Crystal; Symmetry; Case; Method; Shortest Ar-Si distance [Å]; Distance of Ar from the nearest ideal Zr site (a vacated one) [Å]
ZrSi2; Cmcm; Ar bound to the Zr vacancy, argon with 10 Si in its first coordination shell; r²SCAN; 2.73; 0.04